DFT results

clean Si(001)-2×1, reaction GeH3SiH3(g) → GeH2SiH3* + H* (dissociative adsorption) at neighbouring atoms of two dimers in one row (bare Si and bare Si), 2.36 nm² cell by r2SCAN+rVV10 -> change in the cell's outward dipole (at the transition state, from the surface before the step) 0.42 e Å, Hirshfeld charge of the reacting Ge atom (at the transition state) 0.18 e, Hirshfeld charge of the reacting H atom (at the transition state) -0.07 e, change in the cell's outward dipole (with the products adsorbed, from the surface before the step) 0.46 e Å
OH/H-terminated Ge(100)-(2×1) (one of each per dimer, all OH on one side of the row), etch step (*Ge)2(*GeH)Ge(OH) + H2O(g) + H2O(g) → (*Ge)(*GeH)Ge(OH)2 + *GeH + H2O(g) (H2O breaking the Ge-Ge back bond, with a second H2O as the proton's relay), at the Ge (initially O 1.80 Å, Ge 2.44/2.45/2.52 Å) where the 2.45 Å bond breaks, 1.28 nm² cell area by r2SCAN+rVV10 -> change in the cell's outward dipole (at the transition state, from the surface before the step) 0.21 e Å, change in the cell's outward dipole (after the step, with any gaseous product gone, from the surface before the step) -0.02 e Å
Si0.5Ge0.5(100), with OH on each dimer's Si and H on its Ge, on alternate sides of the row, etch step (*Ge)2(*GeH)Si(OH) + H2O(g) → (*Ge)2Si(OH)2 + *GeH2 (H2O breaking the Si-Ge dimer bond), at the Si that starts bonded to O at 1.66, Ge at 2.39, Ge at 2.39 and Ge at 2.46 Å, whose 2.46 Å bond breaks, 1.22 nm² cell by r2SCAN+rVV10 (remark: one random arrangement of the alloy) -> change in the cell's outward dipole (at the transition state, from the surface before the step) 0.14 e Å, Hirshfeld charge of the reacting Ge atom (at the transition state) -0.05 e, Hirshfeld charge of the reacting Si atom (at the transition state) 0.25 e, Hirshfeld charge of the reacting O atom (at the transition state) -0.13 e, Hirshfeld charge of the reacting H atom (at the transition state) 0.14 e, change in the cell's outward dipole (with the products adsorbed, from the surface before the step) -0.10 e Å
α-cristobalite SiO2(101) surface with 4.9 single silanol groups/nm², reaction O-H* + O-Sn(NMe2)3* → (O)2Sn(NMe2)2* + HNMe2 (later ligand exchange; following O-H* + Sn(NMe2)4 → O-Sn(NMe2)3* + HNMe2; the grafted Sn is bonded to one O of the surface), in-plane supercell area of 1.63 nm² by r2SCAN+rVV10 -> change in the cell's outward dipole (after the step, with any gaseous product gone, from the surface before the step) -0.33 e Å
In0.5Ga0.5P(001)-(2×2):H, reaction Zn(C2H5)2(g) + H* → ZnC2H5* + C2H6(g) (exchange with a surface group; the molecule's C atom bonds to the surface group's H atom, and the rest of the molecule stays on the surface) at a surface P atom, all dimers bearing one H, surface cell of 1.28 nm² by r2SCAN+rVV10 (remark: one random arrangement of the alloy) -> change in the cell's outward dipole (at the transition state, from the surface before the step) 0.12 e Å, Hirshfeld charge of the reacting P atom (at the transition state) -0.08 e, Hirshfeld charge of the reacting H atom (at the transition state) 0.00 e, Hirshfeld charge of the reacting Zn atom (at the transition state) 0.36 e, Hirshfeld charge of the reacting C atom (at the transition state) -0.16 e, change in the cell's outward dipole (after the step, with any gaseous product gone, from the surface before the step) 0.15 e Å
bare GaP(110), etch step *PH2 + *PH → *P + PH3(g) (PH3 forming from PH2 and a neighbouring PH; once the site has reacted with 3 HCl), 1.25 nm² cell by r2SCAN+rVV10 -> change in the cell's outward dipole (at the transition state, from the surface before the step) -0.01 e Å
H-covered AlN(000-1), neutral As atom on N's site, H on three top atoms in four, 1.00 nm² cell by r2SCAN+rVV10 (remark: includes a rearrangement of the surface) -> change in the cell's outward dipole (with As in the top atomic layer (a covered site), from the slab with As in the fifth atomic layer) -0.37 e Å, change in the cell's outward dipole (with As in the top atomic layer (a threefold site), from the slab with As in the fifth atomic layer) -0.47 e Å, change in the cell's outward dipole (with As in the third atomic layer, from the slab with As in the fifth atomic layer) -0.22 e Å
clean AlAs(001)-c(4×4)β, reaction Sb2(g) → Sb2* (adsorption of a growth species), in-plane supercell area of 1.28 nm² by r2SCAN+rVV10 (remark: a bond of the slab itself opens; includes a rearrangement of the surface) -> change in the cell's outward dipole (with the molecule adsorbed, from the slab before adsorption) 0.09 e Å